rev-vdW-DF2//r2SCAN+rVV10 gives (cyclopentadienyl)tris(dimethylamido)hafnium adsorbed on a full inhibitor layer of isopropanol (bound by iPrOH → C3H7O* + ½ H2; 4.0 per nm²) on W(110) (clean surface) (in-plane cell area 1.48 nm²) (remark: not checked against measurements) an adsorption energy of the intact molecule, negative when bound of -0.66 eV.
rev-vdW-DF2//r2SCAN+rVV10 predicts that bis(ethylcyclopentadienyl)ruthenium adsorbed on Ru(0001), with a quarter layer of O in hcp hollows (2×2) (1.01 nm² cell) (remark: not checked against measurements; crowded by its periodic images) has an adsorption energy of the intact molecule, negative when bound of -1.20 eV.
HSE06-D3(BJ)//r2SCAN+rVV10 predicts that trimethoxy(phenyl)silane adsorbed on amorphous SiO2 with 4.1 OH per nm² (1.45 nm² cell) (remark: not checked against measurements; one patch of a glass that a learned potential made; the slab has a lower form) has an adsorption energy of the intact molecule, negative when bound of -1.63 eV.
r2SCAN+rVV10 predicts that H2 adsorbed on amorphous Si3N4 with 4.3 NH2 and 4.3 NH per nm², carrying the product of N-H* + WCl5 → N-WCl4* + HCl (1.16 nm² cell) (remark: not checked against measurements; one patch of a glass that a learned potential made; the slab has a lower form) has an adsorption energy of the intact molecule, negative when bound of -0.08 eV.
r2SCAN+rVV10 predicts that RuO4 adsorbed on a full inhibitor layer of CF3COOH (bound by CF3COOH → C2O2F3* + ½ H2; 5.6 per nm²) on TiN (100), bare (in-plane cell area 1.78 nm²) (remark: not checked against measurements; its electronic state is in doubt) has an adsorption energy of the intact molecule, negative when bound of -0.29 eV.
r2SCAN+rVV10 gives (cyclopentadienyl)tris(dimethylamido)hafnium adsorbed on a full inhibitor layer of iodoethane (bound by EtI → C2H5* + I*; 2.7 per nm²), less one molecule per cell, on Cu(111) (clean surface) (in-plane cell area 1.48 nm²) (remark: not checked against measurements) an adsorption energy of the intact molecule, negative when bound of -1.19 eV.
optB88-vdW//r2SCAN+rVV10 predicts that SnCl4 adsorbed on amorphous HfO$_{2}$ with 6.7 OH/nm² (in-plane cell area 1.19 nm²) (remark: not checked against measurements; one patch of a glass that a learned potential made) has an adsorption energy of the intact molecule, negative when bound of -1.96 eV.
ωB97M-V//r2SCAN+rVV10 predicts that H2 adsorbed on a full inhibitor layer of benzenethiol (bound by PhSH + OH* → C6H5S* + H2O; 2.7 per nm²) on amorphous Al2O3 with 7.2 OH per nm² (1.11 nm² cell) (remark: r2SCAN+rVV10 missed its lab check on layers' densities and losses; includes a surface proton's move; one patch of a glass that a learned potential made; the reference surface relaxed to a lower form; the slab has a lower form) has an adsorption energy of the intact molecule, negative when bound of -0.09 eV.